Crystal  Symmetry  System  measured  Theory  Remark  Result
Hf$_2$NiAu  No. 99  on the lattice of Ti2NiAu  -  HSE06  -  density of states within about 0.2 eV of the Fermi energy 0.386 states/eV per atom; average band velocity magnitude at E$_F$ 5.752 10⁵ m/s
Zn$_2$Y$_2$Cu$_2$As$_3$P  No. 8  +1% biaxial strain in the (001) plane  -  LDA  -  theoretical E$_{gap}$ 0.00 eV
CoC$_2$N$_2$S$_2$  No. 12  at 2 GPa  -  HSEsol  -  magnetic moment 0.43 μB per atom
ZnInAsSe  No. 160  -  -  MACE-MPA-0 (machine-learned potential)  -  Voigt–Reuss–Hill shear modulus 21.42 GPa; Hill-averaged Young's modulus 56.74 GPa; elastic constant C$_{11}$ 87.48 GPa; elastic constant C$_{12}$ 39.11 GPa; elastic constant C$_{13}$ 31.76 GPa; elastic constant C$_{33}$ 104.8 GPa
InGa$_3$BSb$_5$  No. 160  -  -  PBEsol  -  average volume per atom 27.5 Å³ per atom
HfTiOS  P63mc  -  -  MACE-MPA-0 (machine-learned potential)  doubtful: it relaxed to a cell whose proportions differ from the given one's by over 8%  elastic constant C$_{44}$ 66.70 GPa; Poisson's ratio (Voigt–Reuss–Hill average) 0.321; longitudinal sound velocity v$_l$ (polycrystalline) 5.152 km/s; shear sound speed (polycrystalline) 2.647 km/s; Debye temperature from elastic constants 371.1 K
MgZrIrIn  No. 216  +3% uniaxial strain along [110]  -  r²SCAN  -  average volume per atom 18.2 Å³ per atom
CaAg2SiSe3S  P1  -  -  HSE06  -  average volume per atom 24.6 Å³ per atom
mercurous nitrite (HgNO$_2$)  No. 14  -  -  rVV10  without LO-TO splitting  top zone-centre optical mode 1309 cm-1
In$_3$Al$_3$P$_2$Sb$_4$  No. 156  at 6 GPa  -  HSE06  -  average volume per atom 26.5 Å³ per atom
γ-molybdenum monocarbide  No. 187  +1% biaxial strain in the (0001) plane  -  HSE06  -  average volume per atom 10.3 Å³ per atom
CH3Cl  Cmc21  at 6 GPa  -  HSE06+D3  -  average volume per atom 9.0 Å³ per atom
strontium aluminate (SrAl$_2$O$_4$)  No. 5  +0.75% biaxial strain in the (010) plane  unstrained SrAl2O4 (P21): refractive index = 1.663 (at 589 nm, greatest principal value)  r2SCAN+D4  -  mean electronic dielectric constant ε$_∞$ 2.747; mean long-wavelength refractive index 1.657
K$_2$CaMgAs$_2$  No. 115  -  -  PET-OMat-S (machine-learned potential)  -  formation energy from the elements -0.76 eV/atom
CsKH$_2$I$_4$  No. 97  -  -  LDA  -  theoretical direct gap E$_g$,dir 3.699 eV
CdZn$_5$S$_4$Se$_2$  No. 156  -  -  Stillinger-Weber (force field)  -  lowest zone-center optical phonon frequency (negative if imaginary) 39.58 cm-1